DFT results

cubic Au3Ga (space group Pm-3m) was studied in PBEsol, where its elastic stiffness coefficient c44 equals 14.17 GPa, its νH equals 0.461, its longitudinal wave velocity of the polycrystalline aggregate equals 3.157 km/s, its transverse sound velocity vt of the polycrystalline aggregate equals 0.851 km/s and its θD from the mean sound velocity equals 113.1 K.
tetragonal Sb (space group P4/mmm) was studied in r²SCAN, where its average DOS within approximately ±0.4 eV of the Fermi level equals 0.494 states/eV per atom and its relative energy E_rel (reference: I41/amd structure) equals -108.9 meV per atom.